First-principles data

cubic LiMgPtSb [F4̄3m] was studied in GGA-PBE, where its density equals 8.27 g/cm3, its decomposition energy (negative if stable) equals 104 meV per atom, its cohesive energy of the solid equals 3.44 eV atom⁻¹ and its electronic density of states at the Fermi level N(EF) equals 0.12 per eV per atom.